Computed values

a single In adatom on diamond(111), with one H on each top C atom | r2SCAN+rVV10 | distance to the nearest H atom (at its lowest site): 2.75 Å | height above the clean surface's outermost atom (at its lowest site): 2.40 Å | Bader charge (at its lowest site): 0.03 e | magnitude of its Hirshfeld spin moment (at its lowest site): 0.83 μB
ZB gallium arsenide, Ti interstitial defect, charge +2, spin 1, about C3v symmetry, nucleus: Ti with 4 Ga at 2.66 to 2.71 Å and 6 As at 2.79 to 2.87 Å, part of the defect and with the most spin | PBEsol on HSE06 geometries | net spin on the atom (in its Voronoi cell): 1.436 electrons
V_N–2H complex near the interface of Si3N4 on the polar Al0.25Ga0.75N faces, 1.4 Å inside Al0.25Ga0.75N from interface 1, where its (0001) metal face meets Si3N4 | HSE (remark: one site in one model; the passivant doesn't stay bonded at the defect; its depth differs with its charge; not checked against measurements) | binding energy (positive if bound) relative to 2 separate atoms of interstitial H 5.8 Å into the Al0.25Ga0.75N (Fermi level at the VBM of Al0.25Ga0.75N): -0.76 eV | binding energy (positive if bound) relative to 2 separate atoms of interstitial H 5.8 Å into the Al0.25Ga0.75N (Fermi level at mid-gap of Al0.25Ga0.75N): 0.53 eV
interstitial B in the Mo(111) subsurface, B areal density 1.9 nm⁻², energetically preferred site between 2.15 and 4.3 Å deep | rev-vdW-DF2 | height of B above the clean surface's top atoms: -4.23 Å | distance from B to the nearest Mo: 2.00 Å | Bader charge of B: -0.91 e
quartz (silica) in P3221, Ga–Na defect pair (Ga_{Si}–Na_{i}), charge +1, spin 1/2, about C1 symmetry, nucleus: O with 2 Si at 1.59 to 1.62 Å, 2.61 Å from the atom with the most spin | r2SCAN on HSE06 geometries (remark: HSE06, which gave the structure, may spread the hole too far; in a test radical the isotropic part was over 25% off the all-electron value) | isotropic ¹⁷O hyperfine coupling a: -2.37 MHz | axial ¹⁷O hyperfine coupling b (A∥ = a + 2b): -6.36 MHz
w-aluminum nitride, Al-site K, charge +1, spin 3/2, about C3v symmetry, nucleus: N with 4 Al at 1.90 to 1.97 Å and 1 K at 2.92 Å, 3.19 Å from the atom with the most spin | PBEsol on HSE06 geometries (remark: a state with opposed spins is lower; the ground state is unsure) | isotropic ¹⁴N hyperfine coupling a: 0.16 MHz | axial ¹⁴N hyperfine coupling b (A∥ = a + 2b): -0.02 MHz | quadrupole coupling eQVzz/h of ¹⁴N: 0.12 MHz | net spin on the atom (in its Voronoi cell): 0.025 electrons
amorphous In-Ga-Zn-O (In:Ga:Zn = 2:1:3), O atom (bonded to 3 In and 1 Ga; 3.58 Å from the defect) at interstitial H (charge +1; as a hydroxyl; nearest metals Ga at 2.2 Å, Zn at 2.4 Å, Zn at 2.6 Å, Ga at 2.9 Å and In at 2.9 Å) | r²SCAN (remark: not checked against measurements; a learned potential made the glass; without the cell's charged background, about 0.2 eV higher per unit of positive charge; with the core hole its sign may differ) | initial-state O 1s binding-energy shift (relative to its element's mean in the defect-free film): 0.29 eV | initial-state O 1s binding-energy shift (relative to the same atom without the defect): 0.11 eV
protonolysis reaction MoO2(OH)Br(g) + H2O(g) → MoO2(OH)2(g) + HBr(g) | transition-state theory with Eckart tunneling on PBE0-D3(BJ)//ωB97X-D3(BJ) (remark: the same calculation in ωB97M-V missed its lab check on rates) | log10 of the rate constant in cm³ molecule⁻¹ s⁻¹ (100 °C, high-pressure limit): -19.9 | log10 of the rate constant in cm³ molecule⁻¹ s⁻¹ (200 °C, high-pressure limit): -18.6 | log10 of the rate constant in cm³ molecule⁻¹ s⁻¹ (300 °C, high-pressure limit): -17.7 | log10 of the rate constant in cm³ molecule⁻¹ s⁻¹ (400 °C, high-pressure limit): -17.1
P-3m1 hexagonal La2O3 (01-11) film, free-standing, 6 cation layers, 1 × (O → 2 Cl) on every face per 55 Å² cell, 2×1 surface cell, indices w.r.t. the 3.9 × 3.9 × 6.1 Å cell | one-shot HSE06 on r2SCAN+rVV10 orbitals and geometries (remark: not checked against measurements; the k-mesh can miss a band edge) | electron affinity (from the bulk band edge, mean of both faces): 2.62 eV
one nickel atom incorporated on the scandium sublattice in the outermost plane of the scandium-terminated (010) face of ScSi, c shortest, b longest axis (c < a < b) | rev-vdW-DF2 (remark: this method missed its lab check on pure metals) | substitution energy (Ni taken from ferromagnetic solid Ni, Sc returned to solid Sc): 1.43 eV | segregation energy (from the like site 4.8 Å deep, negative if this site is favored): -0.88 eV
bare monoclinic HfO2(001), surface Hf atom (bonded to 5 O and H; 0.9 Å below the adsorbate-free surface's top heavy atom) beside reacted trisilylamine (split into H8NSi3 (on Hf and O) and H (on Hf)), coverage 0.95 per nm² | r2SCAN on r2SCAN+rVV10 geometries (remark: the surface is metastable, as it has a lower form; other products may be lower) | Bader charge of Hf (ground state): 2.57 e | Bader charge of Hf (with the core hole, counting its charge): 2.69 e
MoSi2 in I4/mmm, B migration by the interstitial mechanism, in the fastest direction, along [001] | r2SCAN + harmonic transition-state theory (remark: not checked against measurements; most of the impurity would be trapped at vacancies, so a measured diffusivity would be lower) | log10 of the diffusivity in m²/s (100 °C): -38.5 | log10 of the diffusivity in m²/s (400 °C): -24.0 | log10 of the diffusivity in m²/s (800 °C): -17.2 | activation energy of diffusion (Arrhenius slope at 400 °C): 2.41 eV | log10 of the diffusion prefactor D0 in m²/s (400 °C): -5.9
wurtzite gallium nitride, In–Mg defect pair (In_{Ga}–Mg_{Ga}), charge 0, spin 1/2, about C1 symmetry, nucleus: N with 2 Ga at 1.89 Å, 1 Mg at 2.03 Å and 1 In at 2.07 Å, 3.24 Å from the atom with the most spin | PBEsol on HSE06 geometries (remark: may not be the lowest state of this charge; the cell is far too small for this state; not a gapped ground state in this method; sensitive to the k-mesh) | isotropic ¹⁴N hyperfine coupling a: 0.58 MHz | axial ¹⁴N hyperfine coupling b (A∥ = a + 2b): 1.10 MHz | quadrupole coupling eQVzz/h of ¹⁴N: -1.84 MHz | net spin on the atom (in its Voronoi cell): 0.028 electrons
beta-gallium(III) oxide, S–vacancy defect pair (S_{O}–V_{Ga}), charge 0, spin 1/2, on the Ga site with 4 O at a mean 1.84 Å and the O site with 3 Ga at a mean 1.87 Å, about C1 symmetry, nucleus: S with 1 O at 1.60 Å and 1 Ga at 2.30 Å, part of the defect and with the most spin | DD-PBE0 on HSE06 geometries (remark: a lower, rearranged state exists; the isotropic part lacks core polarization) | isotropic ³³S hyperfine coupling a: 120 MHz | axial ³³S hyperfine coupling b (A∥ = a + 2b): 63.0 MHz
boron nitride in F-43m, C–Mg defect pair (C_{N}–Mg_{B}), charge +1, spin 1/2, about C1 symmetry, nucleus: N with 3 B at 1.50 to 1.52 Å and 1 Mg at 1.86 Å, 2.91 Å from the atom with the most spin | r2SCAN on HSE06 geometries (remark: probably depends on the cell's size; in a test radical the isotropic part was over 25% off the all-electron value) | isotropic ¹⁴N hyperfine coupling a: 2.93 MHz | axial ¹⁴N hyperfine coupling b (A∥ = a + 2b): 3.40 MHz
gaseous BF3(PMe3), name: trifluoro(trimethylphosphine)boron | G0W0@ωB97X-D3(BJ)//ωB97X-D3(BJ) | binding energy of occupied level 13 (counted from the highest, with levels of like energy grouped): 19.6 eV